First-principles data

Q: What does B3LYP-D4/C-PCM give for the second transition state in the aqueous cleavage of the Si-O bond of SiF3-OSiF3 (a cluster model of SiO2) by acid hydrolysis with H3O⁺ (3 further explicit waters, etchant at 1 mol/L, associative path; at this point: H transfer)?
A: The Si-O distance (bond to the leaving group) is 1.647 Å and the magnitude of the imaginary frequency is 512 cm-1.

Task: estimate the B3LYP-D4/C-PCM result for the second activated complex formed when an aqueous OH⁻ ion cleaves the silicon–oxygen bond of the SiO2 model compound Si(OH)3-OSiH3 (4 further explicit waters, etchant at 1 mol/L, associative path; at this point: Si-O breaks).
Answer: Si-O distance (bond to the leaving group) 2.241 Å and magnitude of the imaginary frequency 192 cm-1

Task: estimate the B3LYP-D4/C-PCM result for the aqueous species Si(NHSiH3)(OSiH3)(OH)–OSiH3 (before reaction begins at the bond denoted by the dash).
Answer: Si-O distance (bond to the leaving group) 1.630 Å

Task: estimate the B3LYP-D4/C-PCM result for the intermediate in the aqueous cleavage of the Si-O bond of Si(OSiH3)F2-OSiH3 (a cluster model of SiO2) by acetic acid (3 further explicit waters, etchant at 1 mol/L, associative path; at this point: adduct).
Answer: Si-O distance (bond to the leaving group) 1.660 Å